DFT results

RPBE on r²SCAN geometries gives a Pt-on-Al substitution in AlNi in Pm3̄m (remark: not checked against measurements) a solution energy (against bulk Pt and bulk Al) of 0.64 eV. PBEsol on r²SCAN geometries gives a Hf substitutional in Ir in Fm3̄m (remark: not checked against measurements) a solution energy (against bulk Hf) of -2.46 eV. PBE0-D3(BJ) on r²SCAN+rVV10 geometries gives one Ar atom in Si₂N₂O glass (most stable site in a single supercell, center 2.65 Å from the nearest unperturbed host atom, shortest guest–host distance d(Ar–N) = 2.79 Å) (remark: not checked against measurements; a learned potential made the glass; bonds of the glass change; counted from a lower form of the glass) a solution energy (from the free gas, negative if bound) of 0.28 eV. PBEsol on r²SCAN geometries gives a Ti-on-Ta substitution in CTa in Fm3̄m (element-rich limits at μ_i = μ_i(pure element) or where a vacancy formation energy reaches zero, other compounds neglected) (remark: not checked against measurements) a solution energy (Ta-rich, Ti from bulk Ti) of -1.87 eV and a solution energy (C-rich, Ti from bulk Ti) of -2.30 eV. r²SCAN+rVV10 on rescaled r²SCAN geometries gives one F atom captured by the Al monovacancy in Al₂Au in Fm3̄m (F coordinated by 1 Al, vacancy formation energy included, F referenced to gas-phase F₂ and removed Al to elemental Al) (remark: not checked against measurements; it has a very soft mode at the vacancy, so its vibrations are rough) a solution energy (with zero-point energy from r2SCAN) of -0.85 eV. DD-PBE0 on r²SCAN geometries gives interstitial Zn in low-density vitreous SiO₂ (charge state 0, averaged over the lowest-energy site in each cell) (remark: not checked against measurements; the glass is a bond-switching model) a solution energy (against a free Zn atom) of 0.02 eV. r²SCAN+rVV10 predicts that one Ne atom in bond-switch-generated a-SiO₂ of normal density (most stable site in a single supercell, center 2.83 Å from the nearest unperturbed host atom, shortest guest–host distance d(Ne–O) = 2.85 Å) (remark: not checked against measurements; the glass is a bond-switching model) has a solution energy (from the free gas, negative if bound) of -0.15 eV and a zero-point correction to the solution energy of 0.01 eV. RPBE on r²SCAN geometries gives an interstitial Ag atom in Ta in Im3̄m (remark: not checked against measurements) a solution energy (against bulk Ag) of 5.22 eV. HSE06 on r²SCAN geometries predicts that an added Mg atom in a-MgAl₂O₄ (q = +2, E_F = E_g/2 above the VBM, average of the lowest-energy sites of all cells) (remark: not checked against measurements; a learned potential made the glass) has a solution energy (against a free Mg atom) of -3.73 eV. PBEsol on r²SCAN geometries predicts that a Mn-on-N substitution in AlN₂Ti in I4₁/amd (ordered alloy) (remark: not checked against measurements) has a solution energy (against bulk Mn and N2) of 8.51 eV. r²SCAN on r²SCAN+rVV10 geometries gives one NH3 molecule in borophosphosilicate glass (BPSG) with 3 B and 2 P atoms per 14 Si atoms (Si₂₈B₆P₄O₇₅ cell) (most stable site in a single supercell, center 2.2 Å from the nearest unperturbed host atom, shortest guest–host distance d(N–B) = 1.69 Å) (remark: not checked against measurements; the glass is a bond-switching model; a structure isn't fully relaxed) a solution energy (from the free gas, negative if bound) of -0.74 eV. PBEsol on r²SCAN geometries predicts that a Co-on-Zr substitution in B₂Zr in P6/mmm (element-rich limits at μ_i = μ_i(pure element) or where a vacancy formation energy reaches zero, other compounds neglected) (remark: not checked against measurements; may not be converged with the cell's size) has a solution energy (Zr-rich, Co from bulk Co) of 4.90 eV and a solution energy (B-rich, Co from bulk Co) of 1.65 eV.